DFT results

Within r²SCAN, monoclinic Li2CrTiS4 (P2/m, No. 10) is found to have a distance between the nearest chromium and sulfur atoms of 2.43 angstrom, a distance between the nearest titanium and sulfur atoms of 2.48 angstrom and a distance between the nearest lithium and sulfur atoms of 2.57 angstrom.